Simulation summary

Within detailed balance with unit sticking on rev-vdW-DF2, adsorbed BH2Cl on Mo(110) (remark: this method missed its lab check on binding energies) is found to have a log10 of the desorption rate constant in s⁻¹ (200 °C) of -11.4, a log10 of the desorption rate constant in s⁻¹ (300 °C) of -6.4 and a log10 of the desorption rate constant in s⁻¹ (400 °C) of -3.0.
Within detailed balance with unit sticking on optB88-vdW//rev-vdW-DF2, adsorbed CH3C(CH3)C(CH3)CH3 on Ru(10-11) (remark: the same calculation in rev-vdW-DF2 missed its lab check on binding energies) is found to have a log10 of the desorption rate constant in s⁻¹ (200 °C) of 2.9, a log10 of the desorption rate constant in s⁻¹ (300 °C) of 5.7 and a log10 of the desorption rate constant in s⁻¹ (400 °C) of 7.5.
Within detailed balance with unit sticking on r2SCAN+rVV10//rev-vdW-DF2, adsorbed MoI4 on Si-terminated tetragonal MoSi2(112) (remark: the same calculation in rev-vdW-DF2 missed its lab check on binding energies; some starts fell apart, so it may be short-lived) is found to have a log10 of the desorption rate constant in s⁻¹ (200 °C) of -18.0, a log10 of the desorption rate constant in s⁻¹ (300 °C) of -11.7 and a log10 of the desorption rate constant in s⁻¹ (400 °C) of -7.3.